According to DFT-LDA, the (100) surface of Ga3NPSb [Imm2] (3.7 Å film) has a work function of 4.51 eV.
At the r2SCAN meta-GGA level, the (010) surface of VRuO3 [P-1] (16.9 Å film) (remark: doubtful) shows a work function of 4.40 eV.
According to r2SCAN meta-GGA, a film, in (110) orientation, of Ru3Ir2NiAl2 (slab thickness of about 8 Å, indexed in the ordered cell, Al atoms nearest the surface replaced with Cu) has a work function of 4.99 eV.
At the rMS-RPBEl level, the (11-20) rhombohedral BaPtAl2 surface [R3m, no. 160] (8.7 Å slab) shows a work function of 2.84 eV.
According to HISS, the (0001) hexagonal MnNi3 surface [P6_3/mmc, no. 194] (4.0 Å slab) (remark: doubtful) has a work function of 3.95 eV.
According to HISS+SOC, the (010) orthorhombic La2AlSi surface [Amm2, no. 38] (11.2 Å slab) has a work function of 3.17 eV.
At the r2SCAN meta-GGA level, a 2D sheet of GeSbTe3 shows a work function of 5.01 eV.
At the HSE06 hybrid DFT level, the (100) orthorhombic Mg2In5Bi surface [Pbam, no. 55] (16.9 Å slab) (remark: doubtful: the cells may differ in a second way, such as a distortion that only some of them made, so their differences needn't come from the stated change) shows a work function of 3.99 eV.